At the r2SCAN level, Tl2NiAlF7 (Imma, orthorhombic) shows a largest spin moment on one atom of 1.780 μB. According to PBE, MnZnO2 (Cm, monoclinic) has a largest spin moment on one atom of 4.616 μB. According to LDA, O3-NaCrO2 (R-3m, rhombohedral) (in the unit cell of NaGaO2) has a largest spin moment on one atom of 3.036 μB. At the LDA (VWN) level, EuCd2As2 (P-3m1) shows a largest spin moment on one atom of 6.753 μB.